Computed values

Crystal & Symmetry & Case & Method & Density of states within about 0.4 eV of the Fermi level [states/eV per atom] \\
\hline
Ti$_2$SiGe & Pmmm, No. 47 & neutral $\mathrm{v_{Si}}$, supercell size: 32 atoms & GGA-PBEsol & 0.710 \\
HfTiN$_2$ & P4/mmm, No. 123 & $\mathrm{Zr_{Ti}}$, Zr doping level: 12.5% & GGA-PBE & 0.377 \\
CoNi$_3$Si$_8$ & Cmmm, No. 65 & $\mathrm{Au_{Ni}}$ (site 1 of 2), site fraction 1/6 & GGA-PBEsol & 0.267 \\
titanium(IV) sulfide & P4$_2$/mnm, No. 136 & - & GGA-PBE & 0.214 \\